DFT results

With r2SCAN, we obtain for a Zn atom (bonded to 4 O; 3.17 Å from the defect) at an O vacancy (charge +2; the missing O was bonded to 2 In and 1 Zn; nearest metals In at 2.0 Å, In at 2.1 Å, Zn at 2.3 Å, Ga at 3.1 Å and Zn at 3.2 Å) in reduced-density amorphous InGaZnO4 (ρ = 5.24 g cm⁻³) (remark: not checked against measurements; a learned potential made the glass; includes a lasting rearrangement of the glass; without the cell's charged background, about 0.2 eV higher per unit of positive charge; with the core hole its sign may differ) an initial-state Zn 1s binding-energy shift (relative to its element's mean in the defect-free film) of 0.57 eV and an initial-state Zn 1s binding-energy shift (relative to the same atom without the defect) of 0.48 eV.